Computed values

[r2SCAN+rVV10] zirconium oxide (No. 164): formation enthalpy = -3.49 eV atom⁻¹ [measured: ZrO2 (phase not stated): formation enthalpy = -1100.6 kJ/mol (298 K)]
[DFT-r2SCAN] BeGe (No. 198): formation enthalpy = 0.62 eV atom⁻¹
[r2SCAN+rVV10] Cs6KBi3F20 (No. 42): formation enthalpy = -2.66 eV atom⁻¹
[DFT-r2SCAN] Sc5As4Te (Immm): formation enthalpy = -1.55 eV atom⁻¹
[DFT-r2SCAN] Zr6Sn2C (P21/c): formation enthalpy = -0.49 eV atom⁻¹
[r2SCAN+rVV10] Mg3Hg4Te3 (No. 218): formation enthalpy = -0.40 eV atom⁻¹
[DFT-r2SCAN] Ba2LaIn5As6 (No. 156): formation enthalpy = -0.87 eV atom⁻¹
[DFT-r2SCAN] AuReN2 (No. 194): formation enthalpy = -0.04 eV atom⁻¹
[r2SCAN+rVV10] zinc titanium nitride (No. 156): formation enthalpy = -1.08 eV atom⁻¹
[DFT-r2SCAN] CaZr3ON3 (No. 221): formation enthalpy = -1.95 eV atom⁻¹
[DFT-r2SCAN] Nb3Co2Au3 (No. 123): formation enthalpy = -0.12 eV atom⁻¹
[r2SCAN+rVV10] In4Se5S (No. 119): formation enthalpy = -0.69 eV atom⁻¹
[DFT-r2SCAN] Pb2Zr4N3 (P-3m1): formation enthalpy = -1.32 eV atom⁻¹
[r2SCAN+rVV10] Cu2Nb2Se3S (P212121): formation enthalpy = -0.79 eV atom⁻¹
[DFT-r2SCAN] TaNiP (Pnma): formation enthalpy = -0.81 eV atom⁻¹
[r2SCAN+U] La15Cu16AlO48 (Cm): formation enthalpy = -2.22 eV atom⁻¹
[DFT-r2SCAN] TiTaN2 (No. 166): formation enthalpy = -1.49 eV atom⁻¹
[DFT-r2SCAN] Cs2Cu6P5 (No. 139): formation enthalpy = -0.21 eV atom⁻¹
[r2SCAN+rVV10] Ba4SiN4 (P-43n): formation enthalpy = -0.93 eV atom⁻¹
[DFT-HSE06] KLaSiO4 (No. 62): formation enthalpy = -3.01 eV atom⁻¹
[DFT-r2SCAN] HfNb5Ge6Sb5Te (No. 99): formation enthalpy = -0.41 eV atom⁻¹
[DFT-r2SCAN] dysprosium(III) oxide (No. 206): formation enthalpy = -3.91 eV atom⁻¹ [measured: formation enthalpy = -445.2 kcal/mol (298 K)]
[DFT-r2SCAN] Cu2NiAl (P4mm): formation enthalpy = -0.28 eV atom⁻¹
[DFT-r2SCAN] ScNiB3 (No. 156): formation enthalpy = -0.56 eV atom⁻¹